Calculations on trigonal S2SeZn3(11-20) surface (No. 156) (slab thickness = 7.7 Å) with PET-OMat-S (machine-learned potential) yield a surface formation energy of 0.3 J/m^2.